Computed values

crystal  case  method  remark  result
ZrO2, tetragonal, S.G. P42/nmc, 3.12% of cation sites occupied by Sn  stress-free, one quasi-random Zr31SnO64 cell  LDA  the same calculation in r2SCAN+rVV10 missed its lab check  mean strain-clamped static permittivity, electronic plus ionic 42.4; lowest principal static dielectric constant at constant strain 22.6; median principal value of the static relative permittivity tensor, constant strain 51.9; largest eigenvalue of the static dielectric tensor at fixed strain 52.7
perovskite SrTiO3 with 2 substitutional Ta_Ti and 1 V_Sr in 4 formula units  lowest arrangement found, stress-free, space group C2, pseudocubic axes a ≤ b ≤ c  PBEsol  not checked against measurements  unit cell parameter a 3.906 Å; cell length b 3.920 Å; unit-cell edge length c 3.932 Å; volume per formula unit 60.19 Å³; mean bridging-anion bond angle between neighbouring octahedra 170.3 degrees
an isolated pair of neutral Ne and Mn atoms  lowest electronic state found, spin-unrestricted  scalar-relativistic ωB97M-V  unlike r2SCAN's  Nα − Nβ at R = 0.3 Å 1; Nα − Nβ at R = 0.45 Å 1; Nα − Nβ at R = 0.8 Å 1
interfacial Ni in the Cu(111)/Ta-TaN(0001) coincidence interface (Ta-terminated TaN, WC structure type)  one solute atom per 0.66 nm², matched at 4:3 surface cells, rotated by 30°, TaN strained by -0.6% and -0.6%  PBEsol  the same calculation in r2SCAN missed its lab check; an idealized interface, with no sites tried inside the TaN; the conductor would break within itself first  ΔW_sep per solute atom (Rice-Wang), solute on the Cu fracture surface, negative for embrittlement 0.33 eV